crystal; symmetry; case; theory; remark; result; experiment
NaBiTi2O6; C2/m, #12; -2% biaxial strain in the (100) plane; CHGNet 0.3.0 (machine-learned potential); -; cell volume per atom 16 Å3/atom; -
Zr2TaNbN4; P-6m2, #187; -0.75% biaxial strain in the (11-20) plane; LDA+SOC; -; theoretical E_gap 0.0 eV; -
Ba2Mg2NiF10; C2/m, #12; -; PBE+U; -; E_f -3.7 eV/atom; -
ilmenite NaSbO3; R-3; -; r2SCAN meta-GGA; doubtful; harmonic average of the effective mass of holes over crystal directions 4.285 m_0; -
InSb-I; -; at 2 GPa; B3LYP; doubtful: the run may have ended in a false, metastable or unconverged electronic or spin state; theoretical E_gap 0.0 eV; InSb (sphalerite, F-43m) at ambient pressure: band gap = 0.18 eV (at Γ)
Sc2GaAlO6; P-6m2; -2.25% uniaxial strain along [1-100]; SCAN; -; harmonic average of the effective mass of holes over crystal directions 1.215 m_0; -
In2GaAl3P6; P-4m2; -3% biaxial strain in the (110) plane, other dimensions held; DFT (PBEsol); -; "average nearest-neighbor distance 2.352 Å; minimum first-shell distance around Ga 2.337 Å; maximum distance from Ga to its first-shell neighbors 2.337 Å"; -
CuPt-ordered InGaSb2; -; -; DFT (PBE); -; "D_calc 5.332 g/cm3; average nearest-neighbor distance 2.742 Å; cell length a 4.548 Å; unit-cell parameter c 22.33 Å; avg. NN distance at the Sb site (4 neighbors) 2.788 Å"; -
CdSnO3; C2/m; -; DFT-LDA; doubtful: it includes the strain energy of another functional's geometry; E_f -1.6 eV/atom; -
SiGe; Ama2, #40; -; DFT (PBE); -; lowest optical phonon frequency at Γ (imaginary shown as negative) 68.41 1/cm; -
PbTaGe2; Pmm2, #25; -; DFT (PBEsol); -; mean Fermi speed 3.547 10⁵ m/s; -
Mo3RuNi2Si3; P3m1, #156; +1% biaxial strain in the (0001) plane; DFT (PBE); doubtful; density of states within about 0.2 eV of the Fermi energy 0.289 states/eV per atom; -